1. Sn₈Ti₁₅SiO₄₈ in C2: r2SCANh volume per atom 10.6 Å³ per atom
2. Mo₂LiO₄ in Imma: r2SCAN+U net magnetization 0.00 μ_B/atom
3. La2Cu3 in Cmcm, (010) surface: r2SCAN work function φ 2.66 eV
4. CaCs₂Br₄ in I4/mmm: r2SCAN density ρ 3.57 g/cm^3, formation energy ΔEcp relative to the most competing phases 2 meV per atom, cohesive energy Ec 3.45 eV atom⁻¹